Calculated properties

Calculations on an O atom (bonded to 1 In and 2 Ga; 2.71 Å from the defect) at interstitial H (charge -1; as a hydroxyl; nearest metals Ga at 2.2 Å, In at 2.5 Å, Zn at 2.6 Å, Ga at 2.7 Å and Ga at 2.8 Å) in melt-quenched amorphous InGaZnO4 (quench rate 3 K/ps) with r²SCAN (remark: such values missed their lab check; a learned potential made the glass; it may ionize in a larger cell; metals trap two of the electrons, and in HSE06 such forms are almost never as stable as charge +1; includes a lasting rearrangement of the glass) yield a ¹⁷O QCC (C_Q) of 6.20 MHz and a quadrupolar asymmetry parameter ηQ of 0.40.
Calculations on the etch step CHF3(g) → CF2 (near the surface, with no covalent bond to it) + F (on 1 Al) + H (on 1 N) (CHF3 breaking its C-F bond) on bare AlN(10-10) (0.93 nm² cell) with transition-state theory on HSE06-D3(BJ)//r2SCAN+rVV10 (remark: not checked against measurements) yield a decadic logarithm of the barrier-crossing frequency per vacant site in s⁻¹ from the gas at 1 Torr and 250 °C of 4.7, a decadic logarithm of the barrier-crossing frequency per vacant site in s⁻¹ from the gas at 1 Torr and 600 °C of 3.9, a log10 of the forward rate constant (s⁻¹) at 25 °C, starting from the adsorbed reactant of 7.4, a log10 of the forward rate constant (s⁻¹) at 250 °C, starting from the adsorbed reactant of 9.9 and a log10 of the forward rate constant (s⁻¹) at 600 °C, starting from the adsorbed reactant of 11.3.
With HSE06-D3(BJ)//r2SCAN+rVV10, we obtain for the reaction MoOF3* + H2 → MoHOF2* + HF on β-Si3N4(0001) with 6.0 OH and 6.0 NH per nm², carrying the product of O-H* + MoOF4 → O-MoOF3* + HF (1.50 nm² cell) (remark: not checked against measurements; the precursor's own reaction is doubtful; the slab has a lower form) a transition-state energy relative to the adsorbed state of 1.61 eV, a ΔE‡ relative to the separated reactants of 1.49 eV, a reaction energy with the products still adsorbed, referenced to the separated reactants of 0.63 eV, an overall energy change of reaction from isolated reactants to isolated products of 1.20 eV, an annealed-surface reaction energy, separated reactants to separated products of 1.14 eV and a by-product desorption energy of 0.57 eV.
Calculations on a Hf atom (bonded to 4 I, and to 4 Mo of the surface) of intact adsorbed HfI4 on pristine molybdenum (110) substrate (coverage 0.89 per nm²) with r2SCAN ΔSCF on r2SCAN+rVV10 geometries (remark: its lab check passed, but had no case like this; partly dissociated, with a bond stretched by over 18%; its calibration, in a metal, may not carry over; less sure for a transition metal in a compound) yield a Hf 4f7/2 BE (vs. EF, one-point calibration to experiment) of 15.10 eV.
With r2SCAN + T-matrix and Boltzmann transport, we obtain for the point defect Li_{i} in c-BN (charge +1, no free-carrier scattering, 1e20 defects/cm³) (remark: this method missed its lab check on dopants that give free carriers; the defect's scattering is probably a little low) a κph at T = 200 K of 1260 W m⁻¹ K⁻¹, a κph at T = 400 K of 440 W m⁻¹ K⁻¹ and a κph at T = 600 K of 316 W m⁻¹ K⁻¹.
With DD-PBE0, we obtain for nitrogen substituting for oxygen in amorphous indium gallium zinc oxide (In:Ga:Zn = 2:1:1) (at an O site originally bonded to Zn at 1.98 Å, In at 2.07 Å, In at 2.15 Å, In at 2.28 Å, Fermi level at the conduction band minimum, against ½N2 and ½O2) (remark: a learned potential made the glass; not checked against measurements, and a related check on crystals missed; one site in one model) an E_form, charge state +1 of 5.62 eV and an E_form, charge state -1 of 3.70 eV.
With LAK + Landauer transport, we obtain for the asymmetric 48.2° grain boundary (5 -7 1)/(-1 -1 1) (Σ15) in L12 Zr3Al (remark: the same calculation in r2SCAN missed its lab check on pure metals' clean boundaries) an ASR (area-specific resistance) of 2.73 fΩ m², a mean electron reflectivity seen from the (5 -7 1) grain of 59.2 %, a mean electron reflectivity seen from the (-1 -1 1) grain of 57.7 % and a specific Landauer conductance (per unit area) of 0.2138 ×10¹⁵ S/m².
Calculations on O-vacancy defect in a-In-Ga-Zn-O of metal composition In:Ga:Zn = 2:1:2 (atomic) (mean over O sites bonded to 2 In + 1 Ga + 1 Zn) with r²SCAN (remark: a learned potential made the glass; not checked against measurements) yield a relative energy with respect to the average oxygen site, charge +2 of -0.10 eV.